First-principles data

ZnCo2HfO6 (space group R3) was studied in r²SCAN+U, where its atomic volume equals 10.0 Å³/atom.
full-Heusler Fe2NbAl was studied in r2SCAN, where its magnetization M equals 0.00 μB per atom.
Within r²SCAN+rVV10, K2TiO2Se (space group Cmcm) is found to have a magnetization M of 0.00 μB per atom.
Within HSE06, Ba2Hg6Sc3CrRu4O24 (space group R-3) is found to have a theoretical Eg (direct) of 1.53 eV.
Within r2SCAN, LuMoO3 (space group Cmcm) is found to have a theoretical VBM–CBM gap of 0.10 eV.
Within r2SCAN, LuCr4Si2 (space group Pnnm) is found to have a largest site-resolved magnetic moment of 2.40 μ_B, a μ_0M_s of 0.00 T, a spin polarization ratio at the Fermi energy (absolute value) of 0.00 % and an energetic preference for ferromagnetism over the lowest-lying alternative ordering of -424.2 meV per magnetic atom.
Sr3LaScN4 (space group P1) was studied in r2SCAN, where its atomic volume equals 19.3 Å³/atom.
Within PBEsol, TiTa3C (space group P21/m) is found to have a magnetization M of 0.00 μB per atom.
AgAu5Se3 (space group P63/mcm) was studied in r²SCAN+rVV10, where its atomic volume equals 21.0 Å³/atom.
SmCo4B4 (space group P42/n) was studied in r2SCAN, where its G equals 119 GPa and its modulus of elasticity in tension equals 301 GPa.
Within r²SCAN+U, BaCuFeF6 (space group P-1) is found to have an atomic volume of 13.9 Å³/atom.
Within r²SCAN+rVV10, Ba2P (space group I4/mmm) is found to have a formation energy of -1.04 eV per atom.
Al2Te5 (space group C2/m) was studied in HSE06, where its theoretical VBM–CBM gap equals 1.43 eV.
Within r2SCAN, HfGe3 (space group I4/mmm) is found to have a formation energy of -0.06 eV per atom.
Within r2SCAN, BaCuTeF (space group P4/nmm) is found to have an atomic volume of 23.0 Å³/atom.
Within r²SCAN+rVV10, NbSe3 (space group P21/m) (no spin) is found to have an atomic volume of 21.4 Å³/atom.
Within r²SCAN+rVV10, AgGeSiTe4 (space group P1) is found to have a density of 5.66 g/cm^3, a ΔE vs. competing phases of 43 meV/atom, a crystal binding energy relative to isolated atoms of 3.18 eV per atom and an electronic density of states at the Fermi level N(EF) of 0.05 per eV per atom.
Within r²SCAN+rVV10, Zn2TiTe4 (space group Pnnm) (no spin) is found to have an atomic volume of 27.7 Å³/atom.
InTiN2 (space group P4/nmm) was studied in r2SCAN, where its atomic volume equals 13.3 Å³/atom.
Within r2SCAN, LaFe2SiC (space group Cmcm) is found to have a formation energy of -0.29 eV per atom.
CuIrO2 (space group P-6m2) was studied in r2SCAN, where its atomic volume equals 10.6 Å³/atom.
ilmenite-type NiMnO3 (space group R-3) was studied in r²SCAN+U, where its formation energy equals -1.66 eV per atom.
La2MnRh4B4 (space group Fmmm) (double counting: fixed, bands: r2scan, kelvin: 600) was studied in r²SCAN+DMFT at 600 K with a fixed double counting, where its relative DMFT spectral weight of the magnetic ions at the poorer gap edge (taken as 0 for no gap or a gap set by a wide band) equals 0.00 %.
Within r2SCAN, SrHf2O5 (space group P1) is found to have a magnetization M of 0.00 μB per atom.